First-principles data

baddeleyite-type hafnia, point defect W_i, charge -3, spin 1/2, about C1 symmetry, nucleus: Hf with 7 O at 2.05 to 2.24 Å, 4.4 Å from the atom with the most spin by PBEsol on HSE06 geometries (remark: hardly checked against measurements for such a metal; this charge is never the stable one; the isotropic part lacks core polarization) -> A_iso(¹⁷⁷Hf) 16.0 MHz, b(¹⁷⁷Hf) in A∥ = a + 2b 0.94 MHz